crystal & symmetry & system & method & remark & result \\
\hline
Ti$_4$Zn$_2$ON & Amm2 & (1+1) SL & PBEsol & - & average volume per atom 12.3 A^3/atom \\
Ti$_2$Tc$_2$NiPdAl$_2$ & P$\bar{4}$m2 & (1+1) SL & PBEsol & - & ΔE$_f$ -0.60 eV per atom \\
BMoO4 & I-4 & - & HSE06 & - & highest spin moment of any atom 0.822 Bohr magnetons \\
ZrS$_2$ & Fm$\bar{3}$m & - & LDA & - & DOS within ~0.4 eV of E$_F$ 0.412 states/eV per atom \\
MnCoFe2Al8 & P4/mmm & 2 + 2 superlattice & PBEsol & - & density ρ 4.839 g cm⁻³; mean nearest-neighbour (NN) spacing 2.479 Å; lattice parameter a 2.993 Å; cell parameter along the c axis 33.81 Å; mean nearest-neighbour (NN) distance of manganese for a coordination number of 8 2.492 Å; mean nearest-neighbour (NN) distance of cobalt for a coordination number of 8 2.479 Å \\
VZnAlGa & Pmm2 & (4+4) SL & PBEsol & - & DOS within ~0.4 eV of E$_F$ 0.572 states/eV per atom \\
PtRhIn$_4$ & Pmmn & (2+2) SL & MACE-MPA-0 (machine-learned potential) & - & G$_H$ 23.76 GPa; Young's modulus (Voigt–Reuss–Hill average) 64.76 GPa; ν$_H$ 0.363; isotropic aggregate V$_P$ 3.425 km/s; speed of sound (shear waves, polycrystal) 1.589 km/s; Debye temperature from elastic constants 189.4 K \\
TiPd$_2$ & I4/mmm & - & EAM (force field) & doubtful: it relaxed to a cell whose proportions differ from the given one's by over 8% & average volume per atom 16.3 A^3/atom \\
InBiTeSe & P3m1 & (3+3) SL & PBEsol & - & average volume per atom 29.6 A^3/atom \\
CuAgAlFeS$_4$ & P2 & (2+2) SL & PBEsol & not the ground state & density ρ 4.165 g cm⁻³; mean nearest-neighbour (NN) spacing 2.283 Å; lattice parameter a 5.352 Å; lattice parameter b 10.56 Å; cell parameter along the c axis 5.395 Å; conventional unit-cell parameter β 90.02 deg \\
TiGeO$_4$ & I4$_1$/amd & - & GW (G0W0 from r²SCAN) & - & calculated energy band gap 4.53 eV \\
B2 RhIn & - & - & HSE06 & - & calculated energy band gap 0.00 eV \\
Y$_3$Sc$_3$Zn$_2$N$_2$ & R$\bar{3}$m & (2+2) SL & HISS & - & calculated energy band gap 0.00 eV \\
ordered Cd$_{0.5}$Hg$_{0.5}$S & P4/mmm & (1+1) SL & WC & - & DOS within ~0.4 eV of E$_F$ 0.252 states/eV per atom \\
MgGeSb2 & I-42d & - & PBEsol & - & calculated energy band gap 0.29 eV \\
Mn$_2$Co$_4$SiGe & P4/nmm & (2+2) SL & r2SCAN & - & average volume per atom 11.2 A^3/atom \\
Cu$_3$FeSe$_2$S$_2$ & P$\bar{4}$2m & (2+2) SL & PBEsol & - & B$_0$ 39 GPa \\
Co$_3$Cu & Imm2 & - & EAM (force field) & - & G$_H$ 64.87 GPa; Young's modulus (Voigt–Reuss–Hill average) 172.9 GPa; maximum phonon frequency at Γ (simulation cell) 309.8 1/cm; ν$_H$ 0.333; isotropic aggregate V$_P$ 5.410 km/s; speed of sound (shear waves, polycrystal) 2.709 km/s \\
YPtSiGe & C2/m & (2+2) SL & r2SCAN & - & calculated energy band gap 0.00 eV \\
Ga$_2$SnBi$_2$ & I4/mmm & - & PBEsol & - & average volume per atom 25.5 A^3/atom \\
VGe$_2$ & I4/mmm & - & PBEsol & - & average volume per atom 14.3 A^3/atom \\
Ti$_6$GeSb & C2/m & (2+2) SL & OFR2 & doubtful: it includes the strain energy of another functional's geometry & ΔE$_f$ -0.40 eV per atom \\
L12 TiPt$_3$ & Pm$\bar{3}$m & - & r2SCAN & - & ΔE$_f$ -0.92 eV per atom \\
Pt$_6$SnPb & R$\bar{3}$m & (2+2) SL & PBEsol & - & DOS within ~0.4 eV of E$_F$ 0.342 states/eV per atom \\